First-principles data

| compound | symmetry | system | method | remark | result | experiment |
|---|---|---|---|---|---|---|
| trigonal manganese disulfide | P-3m1 | - | SCAN+rVV10 | - | density of states within about 0.2 eV of the Fermi level 0.102 states/eV per atom; spin polarisation near the Fermi level 70.91 %; largest spin moment on one atom 3.162 μB | MnS2 (pyrite, Pa-3): ordered moment 5 μB (for Mn) |
| In5AsSb4 | Cm | neutral Sb vacancy (site 1 of 4), 30-atom cell, from the pure elements | SG4 | doubtful: it includes the strain energy of another functional's geometry | formation energy 2.2 eV | - |